Simulation summary

HSEsol gives O substituting for S in a sheet of BiSF (14.3% O) a calculated widest band gap in the vicinity of the Fermi level of 2.648 eV and a calculated energy gap between occupied and unoccupied states of 2.648 eV. HSE06 gives a neutral scandium antisite on the yttrium site in Y3Sc2Al3O12 garnet (supercell of 80 atoms) a calculated widest band gap in the vicinity of the Fermi level of 5.956 eV and a calculated energy gap between occupied and unoccupied states of 5.956 eV. As measured, undoped Y3Sc2Al3O12 (garnet, Ia-3d) has a band gap of 6.0 eV (298 K). HSEsol gives a neutral aluminum-site vacancy (site 1 of 2) in yttrium indium aluminum nitride (YInAl2N4) (I-4) (supercell of 40 atoms) a calculated widest band gap in the vicinity of the Fermi level of 0.780 eV, a calculated energy gap between occupied and unoccupied states of 0.761 eV, a total spin moment per cell of 3 Bohr magnetons and a largest on-site spin moment of 0.541 Bohr magnetons. HSE06 gives Mg substituting for In (next to 2 As and 2 P) in In5GaP4As2 (P-4m2) (1 in 10) a calculated widest band gap in the vicinity of the Fermi level of 1.019 eV and a calculated energy gap between occupied and unoccupied states of 0.000 eV.